DFT results

alpha-quartz SiO₂ (P3₂21) ((0001)-plane biaxial strain: +0.5%) was studied in PBE+D4 (remark: doubtful: the differences between the cells may be largely numerical noise or rounding), where its electron effective mass m* equals 0.50 m_e. As measured, SiO2 (amorphous) has an electron mass of 0.5 m_e (film, tunnelling effective mass, thermally grown thin oxide, Fowler-Nordheim tunnelling).
Within PET-OMat-S (machine-learned potential), KGaBr₃ (R3c) is found to have an E_form of -1.22 eV atom⁻¹.